Q: What does DFT (r2SCAN) give for Li3Mn2BeP3 (Cm)?
A: The maximum local magnetic moment is 3.73 μB, the magnetization is 0.00 T and the min(E_non-FM) − EFM is -563 meV per magnetic atom.

Q: What does GW (G0W0 from HSE06) give for rhombohedral AgCs₃S₂ (R3̄c)?
A: The computed Eg is 4.13 eV.

Task: estimate the hybrid DFT (HSE06) result for monoclinic AgNaO₂ (C2/m).
Answer: computed minimum vertical gap between the valence and conduction bands 2.66 eV

Q: What does DFT (r2SCAN) give for trigonal C₄CrMoScV (P3m1) (no spin)?
A: The incompressibility is 291 GPa.

Task: estimate the r2SCAN+rVV10 result for P2BrCl7 (Cm).
Answer: magnetic moment per atom 0.00 μB per atom

Task: estimate the the RPA on formation and cohesion (on PBEsol's orbitals) result for tetragonal CoMgSi (P4/nmm) (remark: from ferromagnetic hcp Co).
Answer: ACFDT-RPA formation energy -0.33 eV per atom

Task: estimate the DFT (r2SCAN) result for NiIrBe2 (Fm-3m).
Answer: volumetric mass density 11.42 g/cm3, energy relative to the most stable decomposition products -72 meV atom⁻¹, cohesive energy 5.44 eV per atom and electronic DOS g(EF) 0.24 per eV per atom

Task: estimate the r2SCAN+rVV10 result for orthorhombic Bi₂CdK₂Sr (Pmc2₁).
Answer: computed Eg 0.14 eV

Q: What does DFT-PBE give for wurtzite boron nitride?
A: The magnetic moment per atom is 0.00 μB per atom.

Q: What does DFT-PBE give for EuPtSi (P213)?
A: The magnetic moment per atom is 2.30 μB per atom.

Task: estimate the diffusion Monte Carlo on cohesion (with LDA's fixed nodes) result for tetragonal Ba₂Ca₂OP₂ (I4/mmm).
Answer: DMC cohesive energy 4.33 eV per atom

Q: What does DFT-PBE give for tetragonal Pt₅V₁₁ (P4̄m2)?
A: The volumetric mass density is 11.33 g/cm3, the energy relative to the most stable decomposition products is 28 meV atom⁻¹, the cohesive energy is 5.87 eV per atom and the electronic DOS g(EF) is 1.19 per eV per atom.